DFT results

- W(110) (clean surface), reaction MoO2(acac)2 → C10H13MoO6* + H* (by C-H scission; MoO2(acac)2 = bis(acetylacetonato)dioxomolybdenum) at a full inhibitor layer of acetylacetone (enol) (bound by Hacac → C5H7O2* + ½ H2; 2.7 per nm²), less one molecule per cell,, surface cell area 1.48 nm², p = 10 Pa: transition-state theory on r2SCAN+rVV10 (remark: not checked against measurements; assumes that the H is carried off; with estimated vibrations) log10 of the net rate per site in s⁻¹ at 150 °C, ignoring competing reactions 4.2, log10 of the net rate per site in s⁻¹ at 250 °C, ignoring competing reactions 4.1, log10 of the net rate per site in s⁻¹ at 350 °C, ignoring competing reactions 4.1